| formula | symmetry | theory | DOS near E$_{F}$ (about ±0.4 eV) [states/eV per atom] |
|---|---|---|---|
| NaSr$_{2}$Ta$_{3}$O$_{9}$ | P$\bar{3}$m1 | HSE06 | 0.168 |